| compound | case | theory | remark | result |
|---|---|---|---|---|
| bare cubic TaN(100), distorted | O atom (bonded to 2 Ta of the surface) of adsorbed atomic O, coverage 0.65 per nm² | PBEsol ΔSCF on r2SCAN+rVV10 geometries | not checked against measurements; the thin slab distorts; the surface is metastable, as it has a lower form; a lower magnetic state wasn't used; the slab is probably too thin, so it may be 0.4 eV off; a bond of the surface opens | core-level O 1s binding-energy shift (relative to O bonded to 2 H in gaseous H2O, after adding the adsorbate-free surface's work function) -5.86 eV |
| hydroxylated α-Al2O3(0001) slab carrying 15.3 bridging OH groups per square nanometer of surface | O atom (in a molecule with no bond to the surface; bonded to H and C; donating an H bond to O) of intact adsorbed tBuCOOH, adsorbed at an areal density of 0.73/nm² | HSE06 ΔSCF on r2SCAN+rVV10 geometries | not checked against measurements | core-level O 1s binding-energy shift (relative to O bonded to H and C in gaseous tBuCOOH) -2.49 eV |